First-principles data

TiOBr [Pmmn] was studied in rVV10, where its spin moment at the Ti site equals 0.00 μ_B.
titanium(III) oxychloride (TiOCl) [Pmmn] was studied in revPBE (remark: it relaxed far from the starting structure), where its spin moment at the Ti site equals 0.29 μ_B.
Within rVV10, CsCl-type nitinol is found to have a spin moment at the Ti site of 0.00 μ_B and a spin moment at the Ni site of 0.00 μ_B.
Within optB86b-vdW, L10 TiRh is found to have a spin moment at the Ti site of 0.00 μ_B.
alpha-TiPt was studied in RPBE, where its spin moment at the Ti site equals 0.00 μ_B.
Within r2SCAN+D4, A15 Ti₃Au is found to have a spin moment at the Ti site of 0.28 μ_B.
tetratitanium heptoxide (Ti₄O₇) [P-1] was studied in DFT-LDA, where its spin moment at the Ti site equals 0.00 μ_B.
the titanium germanide Ti₅Ge₃ [P6₃/mcm] was studied in rVV10, where its spin moment at the Ti site equals 0.00 μ_B.
TiCoSn [F-43m] was studied in DFT (PBEsol), where its spin moment at the Ti site equals 0.00 μ_B and its spin moment at the Co site equals 0.00 μ_B.
Within SCAN, spinel LiTi₂O₄ is found to have a spin moment at the Ti site of 0.22 μ_B.
Within revPBE+D3, CdI2-type titanium dichloride is found to have a spin moment at the Ti site of 1.04 μ_B.
TiAu₂ intermetallic [I4/mmm] was studied in DFT (r2SCAN), where its spin moment at the Ti site equals 0.66 μ_B.